crystal & symmetry & system & theory & remark & result \\
\hline
MgO & - & Ti-B pair (Ti$_\text{Mg}$–B$_\text{Mg}$), charge 0, spin 3/2, about C1 symmetry, nucleus: Mg with 6 O at 2.02 to 2.12 Å and 1 B at 2.53 Å, 4.26 Å from the atom with the most spin & HSE06 & a state with opposed spins is lower; the ground state is unsure; the isotropic part lacks core polarization & principal ²⁵Mg hyperfine value (smallest in size) -1.23 MHz; principal ²⁵Mg hyperfine value (middle in size) -1.29 MHz; principal ²⁵Mg hyperfine value (largest in size) -1.48 MHz \\
low-density a-InGaZnO$_{4}$ (ρ = 5.53 g/cm³) & - & nearest metal to an H on metal at an O vacancy holding one H (charge -1; with two electrons trapped on metals) & r²SCAN ΔSCF & not checked against measurements; a learned potential made the glass; most sites may ionize in a larger cell; some sites include a lasting rearrangement of the glass; most sites are probably less stable than at charge +1 & scatter (1σ) of the core-level Zn 2p binding-energy shift (over 8 sites where that is Zn) 0.24 eV \\
a-In–Ga–Zn–O with cation ratio In:Ga:Zn = 1:4:1 & - & O atom (bonded to 1 In, 1 Ga and 1 Zn; 2.81 Å from the defect) at interstitial H (charge +1; as a hydroxyl; nearest metals Ga at 2.4 Å, Ga at 2.6 Å, In at 2.6 Å, Zn at 2.8 Å and In at 3.3 Å) & HSE06 on r²SCAN geometries & such values missed their lab check; a learned potential made the glass; includes a lasting rearrangement of the glass & quadrupole coupling C_Q of ¹⁷O 4.69 MHz \\
entrance-channel complex of the gas-phase GeH$_{3}$Cl + AlH$_{3}$ → GeH$_{4}$ + AlH$_{2}$Cl exchange reaction & - & spin-zero state & PW6B95-D3(BJ)//ωB97X-D3(BJ) & not checked against measurements & enthalpy at 298 K relative to the separated reactants -43.8 kJ/mol \\
slab model of the orthorhombic Pca21 ZrO$_{2}$ (101) surface (free-standing, 8 cation layers) & - & P ∥ c, OH⁻(ads) on the P+ face and H⁺(ads) on the P− face, 2 of each per 37 Å² cell & LDA on r²SCAN+rVV10 geometries & not checked against measurements; includes the effect of the field from its faces' net charge; the bare film is only metastable; it may have no barrier to the lower form; only metastable & energy change from the bare film (per pair of charges put on the faces, taking up H2O, negative if favorable) -2.349 eV \\
Mo(CO)6 adsorbed on Mo(321) precovered with 6.6 CO per nm² & - & 1.67 nm² cell & RPBE//rev-vdW-DF2 & the same calculation in rev-vdW-DF2 missed its lab check on clean surfaces; an adsorbed state may be short-lived & adsorption energy (negative if bound) -0.21 eV; change in adsorption energy from the clean surface (positive if weaker) 2.19 eV \\
a-In–Ga–Zn–O with cation ratio In:Ga:Zn = 1:1:4 & - & O atom (bonded to 1 Ga and 3 Zn; 2.92 Å from the defect) at an O vacancy with one H 3.4 Å away (charge -1; as H on metal; the missing O was bonded to 1 Ga and 2 Zn; the metals nearest to the vacant site are Zn at 1.6 Å, Zn at 1.7 Å, Zn at 2.1 Å, Zn at 2.2 Å and Zn at 3.3 Å) & r2SCAN & such values missed their lab check; a learned potential made the glass; it may ionize in a larger cell; metals trap two of the electrons, and in HSE06 such forms are almost never as stable as charge +1; includes a lasting rearrangement of the glass & quadrupole coupling C_Q of ¹⁷O -2.55 MHz; field-gradient asymmetry η 0.75 \\
SiHMe3 adsorbed on hydroxylated bixbyite Y2O3(111), with 3.1 bridging OH per nm² & - & 0.52 intact molecules per nm² & HSE06-D3//r²SCAN+rVV10 & not checked against measurements; at best metastable, as a reacted form is lower in r2SCAN+rVV10 & adsorption energy (negative if bound) -0.86 eV \\
Zn-doped BAs (F-43m, 6.25% of B sites substituted, 2.3×10²¹ cm⁻³) & - & neutral dopants on a regular lattice, r2SCAN cell of the dopant-free crystal, SOC off & HSE06 on r²SCAN geometries & this method missed its lab check & optical effective mass (undoped host with as many holes in rigid bands) 0.380 m_e; unscreened plasma energy (undoped host with as many holes in rigid bands) 2.88 eV \\
Sn-O bond cleavage of the Sn(OH)$_{3}$-OZn(OH)(H$_{2}$O)$_{2}$ cluster for an oxide of In, Ga, Zn or Sn such as IGZO or ITO, by HF in aqueous solution & - & +3 explicit H₂O, c(etchant) = 1 mol/L, metal first coordinates the entering group, alternative to the most favorable path found & ωB97M-V/C-PCM//B3LYP-D4 & this method missed its lab check; the metal has fewer neighbors than in many solids, so may react far more easily than its film; the metal may hold too few waters; ωB97M-V's barriers on metals are below measured ones; forms with a further bridge, which can be much lower, were left out & Gibbs energy barrier at 25 °C (largest rise from the reactants or any minimum reached first) 65.2 kJ/mol \\
adsorbate-free rutile-type SnO$_{2}$(110) & - & ordered monolayer of the amine C12H27N (R-NH2 → RNH2*, R = dodecyl), packing density 2.33 molecules/nm², 1 per supercell & optB88-vdW on rev-vdW-DF2 geometries & not checked against measurements; sensitive to the slab's thickness & reaction energy per molecule (from the uncoated surface and the gas, negative if favourable) -3.35 eV \\
surface reaction Rh(CH$_{2}$CHCH$_{2}$)$_{3}$_ads → Rh(CH$_{2}$CHCH$_{2}$)$_{2}$(CH$_{2}$CHCH)_ads + H_ads on Rh(111) with 7.6 × 10¹⁴ cm⁻² of preadsorbed CO & - & 1.57 nm² surface supercell & r²SCAN+rVV10//rev-vdW-DF2 & the same calculation in rev-vdW-DF2 missed its lab check on clean surfaces' barriers; any barrier to entering the layer is left out; the slab's lower magnetic state isn't used & energy of the transition state relative to the gas-phase reactant -1.99 eV \\
α-cristobalite SiO2(101) with 4.9 single silanols per nm² & - & reaction Sn-O-H* + TiCl4 → Sn-O-TiCl3* + HCl (next cycle's ligand exchange; following O-H* + SnCl4 → O-SnCl3* + HCl and then O-SnCl3* + H2O → O-SnCl2(OH)* + HCl and then O-SnCl2(OH)* + H2O → O-SnCl(OH)2* + HCl and then O-SnCl(OH)2* + H2O → O-Sn(OH)3* + HCl; the grafted Sn is bonded to one O and one OH of the surface), 1.63 nm² cell & r²SCAN+rVV10 & the starting surface has a lower form; charges from the smooth valence density & Bader charge of the reacting O atom at the transition state -1.24 e; Bader charge of the reacting H atom at the transition state 0.62 e; Bader charge of the reacting Ti atom at the transition state 2.07 e; Bader charge of the reacting Cl atom at the transition state -0.70 e \\
F-terminated Ge(111) with one F per top-layer Ge atom & - & etch step Br2(g) → Br (on a further Ge) + Br (on a further Ge), with the surface's Ge-Ge and Ge-Ge parted, and Ge-F formed, and Ge-F parted (the first reaction of Br2 near the Ge-Ge back bond of (*Ge)GeF3; once the site has reacted with 2 F2), surface unit cell of 1.25 nm² & r²SCAN+rVV10 & not checked against measurements; an adsorbed atom starts beneath the surface & adsorption energy before reaction (negative if bound) -0.36 eV; reaction energy (from the separated reactants to the product) -0.70 eV \\
hydroxylated α-Al2O3(1-102), with 4.1 terminal OH and 4.1 bridging OH per nm² & - & band of the bend of OH bonded to Al (4 modes per cell) at the reacting site before the step O-H* + HfCl4 → O-HfCl3* + HCl, 1.2 nm² cell & r²SCAN+rVV10 & such values missed their lab check in r2SCAN+rVV10 & harmonic wavenumber (intensity-weighted mean) 758 cm-1; harmonic wavenumber with D in place of H 588 cm-1 \\
diffusion of the pair of substitutional P and a vacancy on Si sites along the (131) twin boundary in C54 TiSi2 & - & with a the shortest axis and c the longest & RPBE & not checked against measurements & segregation energy from the same defect in bulk TiSi2 (negative if bound) -1.25 eV \\
the reaction Hf(CpH)Cl* → Hf(CpH)* + Cl* on Hf/N-terminated HfN(100) & - & - & harmonic transition-state theory on optB88-vdW//rev-vdW-DF2 & the same calculation in rev-vdW-DF2 missed its lab check on barriers & log10 of the forward rate constant in s⁻¹ (200 °C) 3.3; log10 of the forward rate constant in s⁻¹ (300 °C) 4.9; log10 of the forward rate constant in s⁻¹ (400 °C) 6.1; log10 of the backward rate constant in s⁻¹ (300 °C, per site at unit coverages) 9.2 \\
ordered AlSb$_{0.5}$As$_{0.5}$ & P-4m2, tetragonal & Zn in an interstitial position (Zn$_\text{i}$), chemically ordered alloy & HSE06 & a lower state may be missing; this method missed its lab check on levels & zero phonon line (hole capture at charge 0) 0.88 eV; relaxation energy (hole capture at charge 0) 0.08 eV; emission peak if radiative (hole capture at charge 0) 0.80 eV; emission width at 300 K (hole capture at charge 0) 0.15 eV \\
hydroxyl-covered anatase TiO$_{2}$(001) with a terminal OH density of 4.7 × 10¹⁴ cm⁻² & - & C atom (in C11H18OTi; bonded to 3 H and O) of the adsorbed product of the step O-H* + O-Ti(C5Me5)(OMe)2* → (O)2Ti(C5Me5)(OMe)* + MeOH (earlier: Ti(C5Me5)(OMe)3 binds at O-H and loses OMe as MeOH), at a coverage of 0.78/nm² & r²SCAN on r²SCAN+rVV10 geometries & the real surface's full reconstruction is left out; the product may have lower forms & Bader charge of C (ground state) 0.47 e; Bader charge of C (with the core hole, counting its charge) -0.51 e; adsorbate's gain of Bader electrons with the core hole (which overstates the charge transfer) 0.13 \\
initially bare TiN(100), then modified (added Cl: 16.8 per nm²) & - & recoil ejection of TiCl3 from the surface, kick along the outward normal to the group TiCl3 as a whole, which has 3 Ti-Cl bonds to the surface and whose Ti lies 1.69 Å below the highest atom, 0.71 nm² cell at 0 K & r2SCAN & not checked against measurements & frozen-atom removal energy (to take neutral TiCl3 far away with every atom frozen) 2.85 eV \\
fluorinated wurtzite ZnO(10-10) (F coverage 11.9 nm⁻²) & - & C atom (bonded to 3 H and Si; one of 3 alike) of intact adsorbed SiMe3(NMe2), at a coverage of 0.75/nm² & PBEsol ΔSCF on r²SCAN+rVV10 geometries & not checked against measurements; the surface is metastable, as it has a lower form; a bond of the surface opens & core-level C 1s binding-energy shift (relative to C bonded to 3 H and Si in gaseous SiMe3(NMe2)) 0.87 eV \\
monoclinic HfO$_{2}$ & - & Ti-Mg pair (Ti$_\text{Hf}$–Mg$_\text{Hf}$), charge 0, atom: O with 1 O at 1.49 Å, 1 Mg at 2.05 Å and 1 Hf at 2.19 Å, 2.0 Å from the defect & r²SCAN ΔSCF & such values missed their lab check & core-level O 1s binding-energy shift (relative to the same site in the perfect crystal) 2.10 eV; core-level O 1s binding-energy shift (relative to the mean over O's sites in the perfect crystal) 1.86 eV; initial-state part of the O 1s shift (relative to the same site in the perfect crystal) 1.96 eV; final-state (screening) part of the O 1s shift (relative to the same site in the perfect crystal) 0.14 eV \\
hexagonal BN & - & Si-Mg pair (Si$_\text{B}$–Mg$_\text{B}$), at the measured lattice, charge +1, spin 1/2, about C1 symmetry, nucleus: N with 3 B at 1.44 to 1.45 Å, 2.39 Å from the atom with the most spin & r²SCAN on HSE06 geometries & - & quadrupole coupling eQVzz/h of ¹⁴N 0.25 MHz; net spin on the atom (in its Voronoi cell) 0.044 electrons \\
Si-O bond rupture in the Si(CF$_{3}$)(OH)$_{2}$-OSiH$_{3}$ model cluster by HF$_{2}$⁻(aq), representing a low-k film or a silane monolayer & - & 3 additional explicit water molecules, 1 M etchant, associative mechanism & ωB97M-V/C-PCM//B3LYP-D4 & this method missed its lab check & Gibbs energy barrier at 25 °C (largest rise from the reactants or any minimum reached first) 32.2 kJ/mol; log10 of the Eyring rate per bond in s⁻¹ (25 °C, 1 mol/L of etchant) 7.2 \\